Computed values

At the RPBE level, the (01-15) surface of Fe3Co2 (R-3m) shows a DFT-RPBE adsorption energy E_ads of O of -0.392 eV.